First-principles data

We ran r2SCAN on Ca6N2Se3 (R-3c) (at 600 K) and found that its cubic forces at classical thermal displacements percent of harmonic is 22, its four phonon percent of heat carrying phonons scattering is 15 and its tunnelling percent of conductivity is 28.
We ran r2SCAN on trigonal AgPt2Se3 (P-3m1) (T = 300 K) and found that its cubic forces at classical thermal displacements percent of harmonic is 18, its four phonon percent of heat carrying phonons scattering is 18 and its tunnelling percent of conductivity is 7.
We ran r2SCAN on zircon-type TbAsO4 (T = 600 K) and found that its cubic forces at classical thermal displacements percent of harmonic is 20, its four phonon percent of heat carrying phonons scattering is 10 and its tunnelling percent of conductivity is 8.
When rhombohedral CdAlSbS (R3m) (T = 300 K) is calculated with r²SCAN+rVV10, the cubic forces at classical thermal displacements percent of harmonic is 19, the four phonon percent of heat carrying phonons scattering is 18 and the tunnelling percent of conductivity is 1.
When tetragonal NdBi2O4Cl (P4/mmm) (T = 300 K) is calculated with r2SCAN, the cubic forces at classical thermal displacements percent of harmonic is 15, the four phonon percent of heat carrying phonons scattering is 12 and the tunnelling percent of conductivity is 4.
We ran r2SCAN on rhombohedral Mg3ZnO4 (R-3m) (T = 600 K) and found that its cubic forces at classical thermal displacements percent of harmonic is 20, its four phonon percent of heat carrying phonons scattering is 18 and its tunnelling percent of conductivity is 13.
We ran r2SCAN on FeB-type ZrSi (T = 300 K) and found that its cubic forces at classical thermal displacements percent of harmonic is 13, its four phonon percent of heat carrying phonons scattering is 2 and its tunnelling percent of conductivity is 0.00.
We ran r²SCAN+U on monoclinic NiPdGaF6 (C2/c) (T = 600 K) and found that its cubic forces at classical thermal displacements percent of harmonic is 29, its four phonon percent of heat carrying phonons scattering is 22 and its tunnelling percent of conductivity is 29.